Simulation summary

| Compound | Symmetry | Case | Functional | Remark | Result |
|---|---|---|---|---|---|
| bare Mo(110) surface | - | surface Mo atom (bonded to 10 Mo, and to Cl of the adsorbate; level with the adsorbate-free surface's top heavy atom; one of 5 alike) beside reacted TaCl5 (split into Cl3Ta (on Mo) and 2 × Cl (on Mo)), at a coverage of 0.89/nm² | RPBE ΔSCF on r2SCAN+rVV10 geometries | its lab check passed, but had no case like this; other products may be lower | Mo 3d5/2 binding energy (referenced to the Fermi level, calibrated to one measured line) 227.73 eV; XPS chemical shift of Mo 3d5/2 from the substrate component -0.17 eV |
| quartz (SiO2) | #154 | arsenic–boron complex (As_Si–B_Si), charge -1, spin 1/2, about C1 symmetry, nucleus: Si with 4 O at 1.60 to 1.63 Å, 3.19 Å from the atom with the most spin | r2SCAN on HSE06 geometries | this charge is never the stable one; the isotropic part lacks core polarization | isotropic HFCC of ²⁹Si -5.22 MHz; b(²⁹Si) (A∥ = a + 2b) -2.33 MHz |
| wurtzite ZnO | #186 | manganese on the zinc site, charge +2, spin 3/2, about Cs symmetry, nucleus: Zn with 4 O at 1.94 to 2.13 Å, 3.28 Å from the atom with the most spin, mean of 3 alike | r2SCAN on HSE06 geometries | the isotropic part lacks core polarization | isotropic part of the zinc-67 hyperfine coupling 2.66 MHz; axial hyperfine parameter b(⁶⁷Zn) (where A∥ = a + 2b) 0.22 MHz |
| interstitial oxygen near the interface between amorphous HfO2 and the underlying amorphous InGaZn4O7 | - | a-HfO2 side, 1.9 Å from interface 1, nearest neighbors 2 Hf and 1 O (q = +2), 4 Hf (q = -2) | HSE | one site in one model; this method missed its lab check | trap energy ET − EV for the +1/0 transition, with respect to the a-InGaZn4O7 valence band 1.14 eV; thermodynamic transition level (+1/0), energy below the conduction band minimum of amorphous InGaZn4O7 1.33 eV; trap energy ET − EV for the +1/0 transition, with respect to the a-HfO2 valence band 0.90 eV; thermodynamic transition level (+1/0), energy below the conduction band minimum of amorphous HfO2 4.65 eV |
| the reaction Ir(CH2CHCH2)2* + O* → Ir(CH2CHCH2)* + CH2CH(CH2)O* on Ir(211) | - | - | harmonic transition-state theory on RPBE//rev-vdW-DF2 | only an estimate, as no saddle converged | log10(kf/s⁻¹) at 200 °C, per site at unit coverages -12.5; log10(kf/s⁻¹) at 300 °C, per site at unit coverages -7.8; log10(kf/s⁻¹) at 400 °C, per site at unit coverages -4.6; log10 of the reverse rate coefficient in s⁻¹ per surface site at 300 °C, for unit coverages of the reacting species -1.4 |
| CoYGe2 | #63 | relaxed using the r2SCAN functional, c the shortest axis and b the longest | r2SCAN+SOC | - | ballistic conductance per unit area across the (111) plane 0.645 ×10¹⁵ S/m² |
| one V atom on free-standing monolayer h-BN with a six-atom hole (one ring) whose 6 rim atoms each carry one H | - | - | HSE06+rVV10 on r2SCAN+rVV10 geometries | not checked against measurements | through-plane migration barrier across the sheet from the landing site 0.60 eV |
| the gas-phase reaction [LuCl3]2 → 2 LuCl3 | - | - | a collision-limit estimate on r2SCAN-D4//PBE0-D3(BJ) | not checked against measurements | log10 of the upper limit to the high-pressure-limit rate constant (s⁻¹) at 200 °C -6.2; log10 of the upper limit to the high-pressure-limit rate constant (s⁻¹) at 300 °C -1.9; log10 of the upper limit to the high-pressure-limit rate constant (s⁻¹) at 400 °C 1.2 |